First-principles data

Q: What does GGA-PBE give for Bi2TaNbO8 (bismuth tantalum niobium oxide) (Pm) (remark: doubtful: it includes the strain energy of another functional's geometry)?
A: The enthalpy of mixing ΔH_mix from the Pmn21 end members BiTaO4 and BiNbO4 is -0.729 meV per atom.